DFT results

Compound; Space group; Method; Remark; Formation energy [eV/atom]
orthorhombic Pd3Rb2Se4; No. 70; LAK; doubtful: it includes the strain energy of another functional's geometry; -0.83
FeGa2Se4; P-42m; PET-OMat-S (machine-learned potential); not the ground state; -0.44
tetragonal HfRuPb2O6; No. 87; MACE-MPA-0 (machine-learned potential); -; -1.92
hexagonal NbGaC2; No. 186; PET-OMat-S (machine-learned potential); -; 0.37